Crystal, Theory, Remark, Result
amorphous Dy0.6Hf0.4O1.7 on SiGe3, dielectric-dependent PBE0, a learned potential made the glass; this method failed its lab check; 4f levels left out, calculated band gap of the dielectric 6.062 eV
orthorhombic Ag3Sn (100) on hexagonal LiO (0001), r2SCAN+rVV10, this method failed a lab check: work of separation, work of separation W_sep 0.56 J/m2